Compound	Space group	Functional	Remark	Result
rhombohedral MgSiF6	R-3	r²SCAN	-	volume 11.2 Å³/atom
tetragonal LiSr2CuO4	I4/mmm	r²SCAN	-	formation energy -2.16 eV/atom
tetragonal Pt2CuGa	P4/mmm	r²SCAN	-	density 15.56 g/cm³; cohesive energy 5.04 eV/atom; states at Fermi level 0.19 per eV per atom
orthorhombic LaBi3O4I4	Amm2	r²SCAN	-	density-of-states mass of the electrons 0.33 mₑ; electron mass in the lightest direction 0.23 mₑ; electron mass in the heaviest direction 0.75 mₑ; electrons' distance to the next band at their edge 1.56 eV; density-of-states mass of the holes 4.15 mₑ; hole mass in the lightest direction 0.56 mₑ
three-coordinate oxygen vacancy neighboring zirconium and aluminum in the polar HfO2 polymorph at a relative chemical potential Δμ(O) of −4.4 eV	-	r2SCAN (Freysoldt)	-	depth of the first electron 1.71 eV; relaxation energy of the first electron 1.04 eV; binding energy 1.22 eV
H3CO–Si–CH2–Si–H dimers	-	PBE	-	strain and crowding energy 0.26 eV per dimer; ionisation energy 3.62 eV
Pt2GaSn2	P63/mmc	r²SCAN	-	density 11.34 g/cm³; energy above competing phases 88 meV/atom; cohesive energy 4.62 eV/atom; states at Fermi level 0.31 per eV per atom
DyMgPd	P-62m	r²SCAN	4f moments left out	magnetic moment 0.00 μB/atom
orthorhombic Na2FeO4	Cmcm	r2SCAN+U	-	magnetic moment 0.00 μB/atom
tetragonal Al2TeO6	P4_2/mnm	a fit to the RPA's screening (on r2SCAN's bands)	-	inverse range of the screening 1.48 Å⁻¹
hexagonal IrB2(10-10)	P6_3/mmc	r2SCAN+rVV10	-	surface energy 1.90 J/m2
hexagonal KBr	P6_3/mmc	r2SCAN+U ΔSCF	-	Stokes shift of Eu²⁺ 0.16 eV; depth of Eu²⁺'s 5d level below the conduction band 0.76 eV